Pd3Au/Pd(111) at −2% strain, 180 °C / VASP (RPBE) / d-band center -1.61 eV / energy change of the most favourable swap with the second atomic layer 0.42 eV / E_ad of CO -1.49 eV / CO surface coverage 0.35 ML
+1.5%-strained Pd/Pt(111) at 180 °C / RPBE / d-band center -1.80 eV / energy change of the most favourable swap with the second atomic layer -0.03 eV / E_ad of CO -1.55 eV
Pd3Cu/Pd(111) system at a strain of +1.5% and a temperature of 180 °C / VASP (RPBE) / d-band center -1.44 eV / energy change of the most favourable swap with the second atomic layer -0.18 eV / ν_M–CO (atop) 444 cm-1 / thermal desorption temperature 517 K
Ru3Ge/Ru(0001) at −2% strain, 100 °C / RPBE / d-band center -1.57 eV / energy change of the most favourable swap with the second atomic layer 1.62 eV / E_ad of CO -1.47 eV